DFT results

| crystal | case | functional | remark | result |
|---|---|---|---|---|
| amorphous oxide of Ga and Zn in the atomic ratio 1:1 | O atom (bonded to 2 Ga and 1 Zn; 2.36 Å from the defect) at an O vacancy (charge +2; the missing O was bonded to 2 Ga and 1 Zn; nearest metals Zn at 1.8 Å, Ga at 2.0 Å, Ga at 2.4 Å, Ga at 3.0 Å and Zn at 3.2 Å) | r2SCAN meta-GGA | such values missed their lab check; a learned potential made the glass; the sign means little, as η is near 1 | oxygen-17 quadrupolar coupling C_Q 5.24 MHz; EFG tensor asymmetry 0.93 |
| Li on the Al site at the 180° domain boundary on the (10-10) plane in wurtzite AlN | zigzag IDB*, defect charge -2 e, 1 defect/185 Å² of domain wall, wall constrained to stay flat while moving | LDA on r²SCAN+rVV10 geometries | not checked against measurements; uncorrected for its images' field, which can attract the wall | energy barrier for the domain wall to step through the defect in the easier direction 4.525 eV; Eb (wall step through the defect, harder direction) 4.972 eV; ΔE_barrier for the DW to pass the defect, overall, easier direction 6.061 eV; overall barrier to wall passage through the defect, higher-barrier direction 6.061 eV |
| polar Pca2₁ phase of ZrO2 with 6.25 cat.% Pr and compensating vacancies on 1.56% of O sites | mechanically free, single SQS configuration Zr30Pr2O63, uniform polarization flip, spacer layers turn polar and polar layers turn into spacers | r2SCAN meta-GGA | the same calculation in r2SCAN+rVV10 missed its lab check; real films switch at far lower fields | intrinsic Ec from the steepest slope of the path (forward) 7.7 MV/cm; theoretical intrinsic coercivity from the steepest slope of the polarization-reversal path, backward 3.5 MV/cm |
| unfunctionalized AlN(10-10) | ordered monolayer of the carboxylic acid C12H24O3 (R-COOH → RCOO* + H*, R = 11-hydroxyundecyl, H* on a surface anion), packing density 3.24 molecules/nm², 1 per supercell | r²SCAN+rVV10 on rev-vdW-DF2 geometries | this kind of calculation missed its lab check; such changes were mostly too negative | vacuum level shift ΔE_vac on coating, excluding band bending -1.30 eV |